Simulation summary

* otherwise bare GaP(001)(2×4) mixed-dimer surface, reaction C2H5* → H* + C2H4(g) (β-hydride elimination; the group's β H atom goes to a surface P atom that is bonded to its site) at the two atoms of one dimer (Ga-C2H5 and bare P), slab model with a 2.36 nm² lateral cell: r2SCAN+rVV10 H-P internuclear distance across the new bond in the optimized product structure 1.41 Å